Relaxed structures from a DFT study of Te on Ge's site at the 90° Shockley partial in Ge (Fd-3m)

They can include metastable forms and reference structures, such as a clean host or a free molecule. Learned potentials proposed many of the starting structures, and made any amorphous part.

The defect in the dipole's cell (Ge575Te, charge +1, net moment 1 μB), relaxed in r2SCAN:
576
Lattice="19.6782 -19.7375 0.0104 21.9969 19.7375 -0.0297 0 0 16.0607" pbc="T T T"
Ge 20.507 -16.854 0.012
Ge 22.787 -16.016 0.013
Ge 15.736 -13.564 0.009
Ge 22.695 -13.558 0.01
Ge 18.055 -12.737 0.013
Ge 24.974 -12.693 0.009
Ge 11.005 -10.302 0.014
Ge 18.02 -10.271 0.01
Ge 24.946 -10.25 0.008
Ge 20.342 -9.453 0.01
Ge 20.366 -6.992 0.013
Ge 27.268 -6.995 0.006
Ge 15.729 -6.162 0.004
Ge 22.689 -6.169 0.013
Ge 29.578 -6.211 0.023
Ge 8.613 -6.144 0.008
Ge 15.829 -3.692 0.006
Ge 22.779 -3.712 0.017
Ge 3.833 -2.876 0.017
Ge 18.201 -2.881 0.009
Ge 25.103 -2.883 0.029
Ge 18.509 -0.428 0.016
Ge 25.323 -0.432 0.021
Ge 1.134 0.417 0.025
Ge 20.839 0.42 0.005
Ge 28.159 2.847 -0.002
Ge 35.528 2.818 -0.005
Ge 7.672 2.919 -0.004
Ge 21.14 2.872 0.01
Ge 14.354 3.019 0.019
Ge 30.606 3.56 0.032
Ge 23.484 3.709 0.013
Ge 37.83 3.708 -0.011
Ge 16.657 3.764 0.008
Ge 30.642 6.073 0.008
Ge 16.72 6.199 0.008
Ge 23.605 6.17 0.005
Ge 32.994 6.927 -0.015
Ge 19.024 7.007 0.002
Ge 25.946 6.981 0.009
Ge 25.981 9.449 -0.001
Ge 12.162 9.457 -0.013
Ge 19.049 9.455 0
Ge 14.463 10.246 0.021
Ge 21.351 10.283 -0.007
Ge 28.316 10.26 0.007
Ge 21.319 12.74 -0.013
Ge 28.292 12.739 -0.007
Ge 16.728 13.505 -0.02
Ge 23.622 13.566 -0.014
Ge 23.528 16.026 -0.018
Ge 18.906 16.834 -0.022
Ge 29.639 -3.763 0.078
Ge 31.942 -2.997 0.129
Ge 3.499 -0.412 0.078
Ge 27.641 0.422 0.053
Ge 7.949 0.45 0.071
Ge 14.445 12.677 0.052
Ge 13.92 0.642 0.279
Ge 32.47 -0.65 0.633
Ge 11.601 0.65 1.308
Ge 34.785 -0.629 1.701
Ge 11.04 3.003 1.844
Ge 12.198 -6.083 1.943
Ge 12.232 -3.578 1.876
Ge 8.715 7.068 1.94
Ge 17.051 -16.852 2.015
Ge 19.344 -16.012 2.02
Ge 19.236 -13.556 2.017
Ge 26.124 -13.525 2.001
Ge 14.505 -12.796 2.015
Ge 21.538 -12.731 2.016
Ge 14.5 -10.299 2.009
Ge 21.502 -10.274 2.014
Ge 28.377 -10.248 1.986
Ge 16.839 -9.465 2.02
Ge 30.692 -9.499 2.004
Ge 9.839 -9.438 2.023
Ge 23.805 -9.44 2.017
Ge 30.691 -7.081 2.017
Ge 16.87 -6.986 2.025
Ge 23.829 -6.989 2.018
Ge 9.844 -6.927 2.011
Ge 19.215 -6.173 2.024
Ge 26.139 -6.173 2.013
Ge 5.037 -3.687 2.031
Ge 19.315 -3.707 2.031
Ge 26.225 -3.721 2.024
Ge 35.23 -3.015 1.995
Ge 21.659 -2.876 2.027
Ge 7.358 -2.825 2.042
Ge 14.676 -2.817 1.992
Ge 21.893 -0.418 2.037
Ge 28.765 -0.443 2.01
Ge 17.484 0.422 2.048
Ge 24.233 0.431 2.028
Ge 39.385 0.423 1.976
Ge 4.265 2.887 2.014
Ge 17.713 2.878 2.02
Ge 24.627 2.875 2.019
Ge 34.174 3.53 1.991
Ge 20.032 3.707 2.02
Ge 27.019 3.675 2.029
Ge 6.509 3.77 1.981
Ge 13.269 3.898 2.001
Ge 34.159 6.052 1.988
Ge 20.143 6.164 2.011
Ge 27.117 6.15 2.015
Ge 13.298 6.303 2.013
Ge 29.488 6.918 2.035
Ge 15.609 7.03 2.016
Ge 22.461 6.999 2.011
Ge 29.508 9.425 2.011
Ge 15.616 9.456 2.024
Ge 22.499 9.46 2.005
Ge 17.906 10.279 2.007
Ge 24.82 10.284 2.004
Ge 17.872 12.722 2.002
Ge 24.797 12.75 1.998
Ge 20.158 13.555 1.996
Ge 27.118 13.581 2
Ge 20.061 16.005 1.985
Ge 22.338 16.848 1.987
Ge 22.028 19.31 1.996
Ge 32.978 -6.287 2.092
Ge 32.97 -3.865 2.143
Ge 28.53 -2.905 2.061
Ge 15.171 -0.386 2.089
Ge 4.671 0.436 2.086
Ge 31.71 2.759 2.104
Ge 7.085 -0.354 2.196
Ge 31.08 0.353 2.367
Ge 11.739 -0.356 3.611
Ge 35.78 0.355 3.794
Ge 11.13 -2.765 3.912
Ge 38.19 -0.438 3.917
Ge 9.884 3.855 3.864
Ge 9.871 6.278 3.924
Ge 20.515 -16.85 4.027
Ge 22.793 -16.009 4.031
Ge 15.729 -13.583 4.017
Ge 22.691 -13.558 4.024
Ge 18.05 -12.75 4.022
Ge 24.978 -12.728 4.019
Ge 11.006 -10.303 4.025
Ge 18.021 -10.284 4.022
Ge 24.938 -10.285 4.019
Ge 20.343 -9.461 4.022
Ge 27.23 -9.468 4.002
Ge 13.335 -9.43 4.008
Ge 20.373 -7 4.024
Ge 27.233 -7.041 4.017
Ge 13.349 -6.925 3.987
Ge 29.542 -6.309 4.014
Ge 22.693 -6.168 4.025
Ge 8.684 -6.055 4.029
Ge 15.711 -6.132 4.031
Ge 29.572 -3.904 4.031
Ge 36.343 -3.772 4.029
Ge 15.782 -3.651 4.041
Ge 22.792 -3.711 4.026
Ge 8.671 -3.533 4.023
Ge 3.805 -2.886 4.028
Ge 18.174 -2.865 4.041
Ge 25.112 -2.883 4.025
Ge 3.48 -0.422 4.034
Ge 25.333 -0.426 4.018
Ge 1.155 0.426 4.006
Ge 27.649 0.386 3.995
Ge 35.493 2.823 3.968
Ge 14.29 2.908 3.985
Ge 21.147 2.875 4.03
Ge 7.619 3.018 4.016
Ge 16.602 3.707 4.023
Ge 23.493 3.713 4.026
Ge 37.814 3.687 3.982
Ge 16.699 6.158 4.02
Ge 23.613 6.178 4.018
Ge 32.998 6.924 4.007
Ge 19.006 6.983 4.016
Ge 25.956 6.996 4.016
Ge 12.159 7.07 4.016
Ge 19.039 9.434 4.01
Ge 12.155 9.489 4.023
Ge 25.999 9.472 4.01
Ge 14.469 10.239 4.036
Ge 21.341 10.271 4.013
Ge 28.341 10.297 4.01
Ge 21.311 12.728 4.005
Ge 28.34 12.793 4.002
Ge 16.725 13.523 4.016
Ge 23.612 13.555 4.003
Ge 23.51 16.012 3.994
Ge 18.91 16.848 3.988
Ge 18.468 -0.411 4.109
Ge 14.031 0.446 4.069
Ge 20.826 0.423 4.074
Ge 28.156 2.817 4.051
Ge 30.605 3.575 4.139
Ge 30.644 6.08 4.075
Ge 14.457 12.66 4.064
Ge 31.804 -3.01 4.156
Ge 8.049 0.629 4.3
Ge 31.24 -0.656 4.672
Ge 10.358 0.641 5.344
Ge 28.937 -0.644 5.773
Ge 34.921 -0.45 5.915
Ge 39.356 0.411 5.93
Ge 10.919 2.983 5.873
Ge 17.022 -16.863 6.025
Ge 19.324 -16.027 6.033
Ge 19.225 -13.567 6.033
Ge 26.122 -13.51 6.041
Ge 14.556 -12.74 6.024
Ge 21.529 -12.742 6.033
Ge 14.528 -10.262 6.013
Ge 21.492 -10.285 6.033
Ge 28.385 -10.259 6.004
Ge 23.796 -9.458 6.026
Ge 30.685 -9.463 6.037
Ge 9.838 -9.443 6.034
Ge 16.861 -9.447 6.027
Ge 16.89 -6.978 6.026
Ge 23.816 -7.01 6.031
Ge 30.684 -7.042 6.043
Ge 9.844 -6.937 6.033
Ge 19.232 -6.168 6.03
Ge 26.121 -6.204 6.024
Ge 12.192 -6.091 6.011
Ge 26.184 -3.767 6.029
Ge 5.019 -3.71 6.025
Ge 19.338 -3.707 6.033
Ge 12.219 -3.588 5.987
Ge 28.488 -3.021 6.012
Ge 21.684 -2.872 6.035
Ge 35.179 -2.92 6.01
Ge 7.32 -2.822 6.019
Ge 24.307 0.428 6.044
Ge 4.27 2.9 6.028
Ge 17.696 2.873 6.038
Ge 24.628 2.88 6.035
Ge 13.228 3.743 6.001
Ge 20.025 3.702 6.033
Ge 27 3.694 6.032
Ge 34.32 3.667 6.013
Ge 6.519 3.793 6.044
Ge 34.234 6.143 6.008
Ge 13.265 6.188 6.009
Ge 20.138 6.163 6.027
Ge 27.108 6.164 6.027
Ge 8.731 7.046 5.959
Ge 15.575 6.981 6.026
Ge 22.461 6.991 6.026
Ge 29.463 6.968 6.046
Ge 15.6 9.417 6.035
Ge 22.498 9.452 6.02
Ge 29.498 9.456 6.026
Ge 17.898 10.246 6.016
Ge 24.819 10.273 6.019
Ge 17.877 12.688 6.007
Ge 24.791 12.738 6.01
Ge 20.154 13.556 6.008
Ge 27.11 13.562 6.009
Ge 20.069 16.014 5.998
Ge 22.348 16.854 6.001
Ge 22.043 19.32 5.975
Ge 32.985 -6.275 6.072
Ge 32.964 -3.854 6.11
Ge 14.629 -2.815 6.074
Ge 6.804 -0.384 6.128
Ge 21.973 -0.42 6.053
Ge 4.503 0.433 6.066
Ge 17.303 0.43 6.116
Ge 31.996 2.801 6.117
Ge 14.881 -0.347 6.214
Ge 32.64 0.388 6.353
Ge 10.226 -0.389 7.622
Ge 10.851 -2.801 7.918
Ge 27.948 0.353 7.866
Ge 36.048 0.38 7.904
Ge 9.886 3.843 7.914
Ge 20.506 -16.854 8.042
Ge 22.786 -16.017 8.043
Ge 15.739 -13.562 8.038
Ge 22.695 -13.559 8.041
Ge 18.057 -12.735 8.043
Ge 24.974 -12.693 8.039
Ge 11.01 -10.293 8.043
Ge 18.023 -10.268 8.041
Ge 24.947 -10.251 8.037
Ge 13.347 -9.453 8.023
Ge 20.345 -9.449 8.041
Ge 27.249 -9.435 8.012
Ge 13.378 -6.964 8.002
Ge 20.375 -6.987 8.043
Ge 27.271 -6.996 8.028
Ge 15.733 -6.159 8.036
Ge 22.7 -6.162 8.04
Ge 29.579 -6.199 8.048
Ge 8.613 -6.143 8.038
Ge 29.622 -3.755 8.049
Ge 36.341 -3.799 7.987
Ge 8.529 -3.667 8.028
Ge 15.832 -3.689 8.039
Ge 22.804 -3.701 8.045
Ge 3.833 -2.876 8.048
Ge 18.205 -2.878 8.041
Ge 25.137 -2.874 8.033
Ge 25.521 -0.43 7.981
Ge 38.351 -0.435 7.973
Ge 20.858 0.42 8.042
Ge 28.213 2.821 7.991
Ge 35.534 2.819 8.018
Ge 7.671 2.918 8.027
Ge 21.146 2.872 8.042
Ge 30.625 3.599 8.047
Ge 23.492 3.706 8.041
Ge 37.834 3.709 8.018
Ge 16.653 3.766 8.04
Ge 30.653 6.098 8.033
Ge 16.718 6.201 8.039
Ge 23.606 6.168 8.037
Ge 9.863 6.264 7.969
Ge 33.003 6.94 8.013
Ge 12.161 7.037 8.011
Ge 19.022 7.01 8.033
Ge 25.948 6.979 8.036
Ge 25.982 9.449 8.031
Ge 12.16 9.458 8.017
Ge 19.047 9.456 8.031
Ge 14.466 10.234 8.04
Ge 21.35 10.286 8.025
Ge 28.316 10.261 8.037
Ge 21.318 12.742 8.018
Ge 28.291 12.74 8.024
Ge 16.729 13.503 8.004
Ge 23.622 13.568 8.018
Ge 23.527 16.028 8.013
Ge 18.909 16.835 8.001
Ge 31.934 -3.003 8.15
Ge 3.498 -0.412 8.109
Ge 18.52 -0.426 8.054
Ge 1.132 0.417 8.056
Ge 7.948 0.45 8.102
Ge 14.351 3.02 8.051
Ge 14.45 12.659 8.057
Ge 13.913 0.643 8.312
Ge 32.514 -0.656 8.603
Ge 11.597 0.651 9.341
Ge 34.794 -0.64 9.724
Ge 12.232 -3.577 9.907
Ge 11.038 3.004 9.875
Ge 17.05 -16.853 10.046
Ge 19.237 -13.555 10.048
Ge 26.123 -13.525 10.032
Ge 14.512 -12.79 10.045
Ge 21.539 -12.729 10.046
Ge 14.505 -10.294 10.04
Ge 21.505 -10.272 10.045
Ge 28.376 -10.247 10.017
Ge 30.689 -9.497 10.036
Ge 23.809 -9.436 10.046
Ge 30.69 -7.078 10.038
Ge 23.837 -6.984 10.046
Ge 9.845 -6.926 10.041
Ge 26.149 -6.168 10.037
Ge 12.198 -6.082 9.974
Ge 26.244 -3.714 10.039
Ge 35.249 -3.024 10.014
Ge 21.677 -2.873 10.049
Ge 14.675 -2.816 10.021
Ge 28.86 -0.451 9.989
Ge 21.973 -0.419 10.045
Ge 24.358 0.414 9.998
Ge 39.376 0.422 10.004
Ge 4.264 2.888 10.044
Ge 24.653 2.869 10.037
Ge 34.193 3.544 10.016
Ge 20.032 3.709 10.047
Ge 27.047 3.656 10.019
Ge 6.508 3.77 10.012
Ge 13.267 3.899 10.032
Ge 27.129 6.139 10.032
Ge 34.167 6.062 10.016
Ge 20.142 6.166 10.041
Ge 13.297 6.304 10.043
Ge 15.607 7.032 10.046
Ge 22.461 6.999 10.04
Ge 8.714 7.069 9.972
Ge 29.509 9.429 10.042
Ge 22.499 9.46 10.035
Ge 17.905 10.28 10.037
Ge 24.82 10.283 10.034
Ge 17.871 12.723 10.029
Ge 24.797 12.75 10.029
Ge 20.156 13.557 10.026
Ge 27.117 13.581 10.031
Ge 20.058 16.006 10.013
Ge 22.335 16.849 10.017
Ge 22.023 19.311 10.026
Ge 19.343 -16.012 10.052
Ge 16.844 -9.461 10.051
Ge 9.841 -9.436 10.053
Ge 16.876 -6.982 10.055
Ge 32.992 -6.33 10.099
Ge 19.222 -6.169 10.053
Ge 33.01 -3.923 10.113
Ge 5.036 -3.687 10.062
Ge 19.326 -3.702 10.059
Ge 28.559 -2.906 10.063
Ge 7.357 -2.826 10.073
Ge 15.169 -0.385 10.118
Ge 4.67 0.436 10.117
Ge 17.481 0.425 10.075
Ge 31.735 2.795 10.111
Ge 17.712 2.881 10.05
Ge 29.494 6.923 10.062
Ge 15.614 9.458 10.052
Ge 7.084 -0.354 10.227
Ge 31.166 0.382 10.308
Ge 11.736 -0.357 11.642
Ge 35.77 0.351 11.828
Ge 11.129 -2.765 11.942
Ge 27.658 0.449 11.91
Ge 9.884 3.856 11.896
Ge 15.729 -13.584 12.048
Ge 24.98 -12.723 12.05
Ge 24.942 -10.278 12.05
Ge 27.235 -9.458 12.034
Ge 13.337 -9.428 12.038
Ge 27.241 -7.025 12.046
Ge 13.35 -6.923 12.016
Ge 29.555 -6.298 12.049
Ge 29.627 -3.879 12.025
Ge 25.124 -2.889 12.039
Ge 38.185 -0.438 11.951
Ge 1.151 0.427 12.037
Ge 35.49 2.821 12.001
Ge 14.289 2.908 12.015
Ge 7.619 3.018 12.046
Ge 23.502 3.706 12.04
Ge 37.813 3.685 12.014
Ge 23.616 6.173 12.042
Ge 9.871 6.279 11.955
Ge 33.005 6.926 12.037
Ge 19.005 6.985 12.046
Ge 25.962 6.985 12.037
Ge 12.159 7.071 12.048
Ge 19.037 9.436 12.04
Ge 26.001 9.464 12.035
Ge 21.339 10.272 12.042
Ge 28.341 10.294 12.041
Ge 21.308 12.729 12.035
Ge 28.339 12.792 12.033
Ge 16.726 13.52 12.047
Ge 23.61 13.555 12.033
Ge 23.506 16.012 12.025
Ge 18.91 16.848 12.019
Ge 20.515 -16.848 12.059
Ge 22.793 -16.007 12.062
Ge 22.693 -13.555 12.055
Ge 18.05 -12.75 12.053
Ge 11.008 -10.301 12.056
Ge 18.022 -10.283 12.053
Ge 20.345 -9.46 12.052
Ge 20.377 -6.998 12.054
Ge 22.699 -6.166 12.053
Ge 8.683 -6.056 12.06
Ge 15.713 -6.131 12.059
Ge 36.346 -3.776 12.059
Ge 22.795 -3.709 12.055
Ge 15.784 -3.649 12.068
Ge 8.67 -3.534 12.053
Ge 31.903 -3.087 12.136
Ge 3.802 -2.886 12.059
Ge 18.178 -2.864 12.065
Ge 3.477 -0.422 12.065
Ge 18.485 -0.41 12.122
Ge 25.354 -0.437 12.063
Ge 14.029 0.446 12.097
Ge 20.854 0.42 12.071
Ge 21.154 2.874 12.051
Ge 28.176 2.869 12.081
Ge 16.601 3.711 12.053
Ge 30.65 6.087 12.104
Ge 16.697 6.163 12.052
Ge 12.155 9.489 12.053
Ge 14.471 10.237 12.069
Ge 14.46 12.656 12.095
Ge 30.629 3.58 12.161
Ge 8.05 0.63 12.331
Ge 31.551 -0.709 12.479
Ge 10.358 0.641 13.375
Te 29.112 -0.513 13.94
Ge 10.919 2.983 13.903
Ge 14.525 -10.266 14.043
Ge 28.386 -10.257 14.035
Ge 12.192 -6.092 14.041
Ge 12.219 -3.589 14.017
Ge 35.194 -2.922 14.048
Ge 7.319 -2.822 14.049
Ge 34.935 -0.453 13.964
Ge 39.353 0.411 13.963
Ge 13.229 3.743 14.031
Ge 34.312 3.657 14.048
Ge 34.229 6.136 14.041
Ge 13.266 6.188 14.039
Ge 8.732 7.048 13.989
Ge 22.498 9.449 14.047
Ge 17.897 10.247 14.049
Ge 24.82 10.268 14.045
Ge 17.874 12.689 14.041
Ge 24.791 12.735 14.038
Ge 20.152 13.557 14.04
Ge 27.109 13.561 14.039
Ge 20.064 16.014 14.032
Ge 22.344 16.853 14.033
Ge 22.041 19.32 14.007
Ge 17.021 -16.863 14.057
Ge 19.324 -16.026 14.064
Ge 19.226 -13.565 14.064
Ge 26.123 -13.509 14.071
Ge 14.553 -12.745 14.056
Ge 21.532 -12.738 14.064
Ge 21.496 -10.279 14.064
Ge 30.686 -9.463 14.069
Ge 9.838 -9.445 14.065
Ge 16.859 -9.449 14.057
Ge 23.802 -9.449 14.057
Ge 16.888 -6.98 14.055
Ge 23.821 -6.997 14.064
Ge 30.69 -7.041 14.077
Ge 9.844 -6.939 14.063
Ge 32.993 -6.283 14.113
Ge 19.23 -6.17 14.059
Ge 26.136 -6.188 14.06
Ge 5.018 -3.71 14.055
Ge 19.333 -3.708 14.06
Ge 26.17 -3.735 14.069
Ge 28.531 -3.124 14.059
Ge 21.679 -2.874 14.062
Ge 14.63 -2.815 14.102
Ge 21.956 -0.42 14.07
Ge 4.503 0.434 14.095
Ge 17.31 0.429 14.133
Ge 24.279 0.438 14.066
Ge 31.985 2.783 14.15
Ge 4.271 2.901 14.058
Ge 17.698 2.872 14.063
Ge 24.617 2.887 14.062
Ge 20.029 3.7 14.056
Ge 26.988 3.698 14.069
Ge 6.52 3.794 14.074
Ge 20.139 6.161 14.054
Ge 27.106 6.167 14.058
Ge 15.574 6.986 14.061
Ge 22.463 6.987 14.051
Ge 29.465 6.96 14.08
Ge 15.598 9.424 14.073
Ge 29.498 9.451 14.057
Ge 32.986 -3.866 14.157
Ge 6.804 -0.384 14.158
Ge 14.886 -0.347 14.237
Ge 32.645 0.371 14.4
Ge 10.227 -0.389 15.653
Ge 10.852 -2.802 15.948
Ge 36.054 0.384 15.95
Ge 9.888 3.843 15.944
Ge 27.248 -9.435 16.043
Ge 13.375 -6.969 16.032
Ge 36.337 -3.798 16.035
Ge 38.355 -0.436 16.011
Ge 9.864 6.264 15.998
Ge 12.163 7.036 16.041
Ge 13.343 -9.458 16.054
Ge 8.529 -3.667 16.058
